Computed values

When Rb3Y2ThS6 (C2/m) is calculated with r2SCAN+rVV10, the width of the hyperbolic frequency range is 0.06 eV and the interband ε2 averaged over 800–2500 nm is 0.74.
We ran r2SCAN meta-GGA on PtRhScY (P4mm) and found that its width of the hyperbolic frequency range is 0.00 eV and its interband ε2 averaged over 800–2500 nm is 25.
When AgMg₁₁Ba (C2/m) is calculated with r2SCAN meta-GGA, the width of the hyperbolic frequency range is 0.00 eV and the interband ε2 averaged over 800–2500 nm is 58.
When Sn₄Pt₃Sr₂Ge (P-4m2) is calculated with r2SCAN meta-GGA, the width of the hyperbolic frequency range is 0.00 eV and the interband ε2 averaged over 800–2500 nm is 43.